Calculated properties

Compound & Space group & Method & Atomisation energy per atom calculated with diffusion QMC [eV atom⁻¹] \\
\hline
Mg3SSe2 & P-3m1, trigonal & diffusion Monte Carlo on cohesion (with LDA's fixed nodes) & 3.68 \\